Computed values

1. Sc2GeO5 [#15]: DFT (r2SCAN) (remark: has imaginary modes) lowest phonon frequency ω_min (imaginary shown as negative) -18 cm⁻¹, highest phonon frequency ω_max 870 cm⁻¹, highest zone-centre LO frequency 870 cm⁻¹
2. pyrite-type RuTe2: DFT (r2SCAN) distance between the nearest ruthenium and tellurium atoms 2.67 Å
3. ZnSnP2 [#115], mobile electrons: r2SCAN with spin–orbit coupling (remark: The undoped crystal's own electrons and holes change the coefficient by 10 μV/K or more up to 10¹⁸ per cm³ at 900 K, and the second set's often at heavier doping and lower temperature too. Those values hang on the gap, and on giving electrons and holes the same relaxation time. r2SCAN usually makes a gap too narrow. HSE06 gives these bands a gap of 1.27 eV) Seebeck coefficient (1e+18 cm⁻³ doping, 600 K) -452 uV/K, Seebeck coefficient (1e+19 cm⁻³ doping, 600 K) -260 uV/K, Seebeck coefficient (1e+20 cm⁻³ doping, 600 K) -108 uV/K
4. Sr2Ca2P2O [I4/mmm]: r2SCAN with spin–orbit coupling relaxation-time-normalized electrical conductivity of the undoped crystal parallel to the a axis at 900 K 0.0011 ×10¹⁸ per Ω m s, ratio of c-axis electrical conductivity to relaxation time at 900 K without doping 0.00024 ×10¹⁸ per Ω m s